Task: estimate the rev-vdW-DF2 result for NH3 adsorbed on Ru(10-15) precovered with 1.8 (EtCp) per nm² (1.69 nm² cell) (remark: this method missed its lab check on clean surfaces; the clean surface's cell may differ in width).
Answer: ΔE_ads relative to the clean surface (positive = weaker adsorption) 0.36 eV